Simulation summary

CoRuPd2Si2 (P-4m2) / HSE06 / calculated energy band gap 0.00 eV
BaB2HfO6 (R-3), under uniaxial strain of -1% in the [11-20] direction / r2SCAN / calculated minimum direct band gap 5.496 eV
Cd7S4Se3 (R3m) / r2SCAN+D4 / volume per atom 26.5 Å³/atom
cobalt monoboride (Pnma), +0.8% biaxial strain parallel to (001) / WC / DOS within ~0.2 eV of EF 0.227 states/eV per atom
BaZn2 (P6/mmm) / MACE-MPA-0 (machine-learned potential) / volume per atom 29.0 Å³/atom
SrMg3S4 (P4/mmm) / PBEsol / volume per atom 20.1 Å³/atom
LuSc2S4 (C2/m) / PBEsol / E_f -2.06 eV per atom
Sn4SeS5 (Pm) / optPBE-vdW / volume per atom 25.0 Å³/atom
CaHfN2 (I-42d) / r2SCAN / ρ_calc 6.238 g/cm3 / average nearest-neighbor distance ⟨dNN⟩ 2.143 Å / average nearest-neighbor distance at the 4-coordinate Hf site 2.055 Å
Sc2SnSi3O11 (P1) / optB88-vdW (remark: doubtful: it includes the strain energy of another functional's geometry) / E_f -2.89 eV per atom
Al2InGa (P4/mmm) / PBEsol / lowest q = 0 optical phonon frequency ν_opt (minus sign if imaginary) 42.49 1/cm
SrCaSc4O8 (F-43m), +1.5% biaxial strain parallel to (110) / PET-OMat-S (machine-learned potential) (remark: without LO-TO splitting) / maximum zone-center phonon frequency (no LO-TO splitting) 607 1/cm
Cu2MnZrSe4 (Fmm2) / PBEsol / E_f -0.50 eV per atom
Ga2AsSb (Pmn2_1) / PET-MAD-S 1.6 (machine-learned potential) / volume per atom 25.7 Å³/atom
Li2CuSn (F-43m) / LDA / DOS within ~0.2 eV of EF 0.255 states/eV per atom / mean Fermi velocity ⟨vF⟩ 10.04 10⁵ m/s
MoIr5 (Cmmm) / r2SCAN / E_f -0.22 eV per atom
LuTi2Ga4 (I4/mmm), under uniaxial strain of +3.6% in the [001] direction / HSE12+SOC / DOS within ~0.2 eV of EF 0.439 states/eV per atom / strain energy per atom 9.487 meV per atom / uniaxial stress (tension positive) 4.946 GPa
Cs2FeCdC6N6 (Fm-3m), under 4 GPa / HSE06 / calculated energy band gap 5.89 eV
RuCo3Al4 (P4/mmm) / LDA (remark: doubtful: it includes the strain energy of another functional's geometry) / E_f -0.63 eV per atom
Cs2SrSe2O8 (R-3m) / PBEsol / bulk modulus B0 33 GPa
CuIn3Sb2S2 (P-4m2) / PBEsol / DOS within ~0.2 eV of EF 0.166 states/eV per atom / isotropic shear modulus μ (Hill approximation) 18.48 GPa / E_Hill 49.79 GPa / stiffness matrix element C11 90.99 GPa / stiffness matrix element C12 35.14 GPa / stiffness matrix element C13 45.82 GPa
CaCo2O6 (P-31m) / r2SCAN / DOS within ~0.2 eV of EF 0.548 states/eV per atom / spin polarisation near the Fermi level -100 % / highest spin moment of any atom 1.085 Bohr magnetons
ZrAu2 (I4/mmm) / r2SCAN+rVV10 / volume per atom 18.6 Å³/atom
CSi4 (I-4m2) / r2SCAN / lowest q = 0 optical phonon frequency ν_opt (minus sign if imaginary) 119.3 1/cm